Simulation summary

* (OH + H)/Si(100)-(2×1) (one pair per dimer, all OH on one side of the row), intact adsorbed MoO2Cl2, at a coverage of 0.85/nm²: r²SCAN on r²SCAN+rVV10 geometries (remark: at best metastable, as a reacted form is lower) ΔE_vac relative to the adsorbate-free surface 0.48 eV
* α-cristobalite SiO2(101) with 4.9 Q³ silanols/nm², intact adsorbed AlCl, at a coverage of 0.61/nm²: r²SCAN on r²SCAN+rVV10 geometries (remark: at best metastable, as a reacted form is lower) ΔE_vac relative to the adsorbate-free surface 0.36 eV
* bare α-Al2O3(0001), intact adsorbed pyridine, coverage 0.73 per nm²: r²SCAN on r²SCAN+rVV10 geometries ΔE_vac relative to the adsorbate-free surface -1.19 eV
* amorphous HfO2 with 6.7 OH groups/nm², intact adsorbed ZrCp(NMe2)3, at a coverage of 0.84/nm²: r²SCAN on r²SCAN+rVV10 geometries (remark: one small patch, and a learned potential made the glass; a bond of the surface opens) ΔE_vac relative to the adsorbate-free surface -0.13 eV